Within r2SCAN, Mg₅In₅Ga₂ intermetallic [C2/m] is found to have a worst-axis resistivity scaling figure of merit ρ0 × λ of 13.5 ×10⁻¹⁶ Ω m².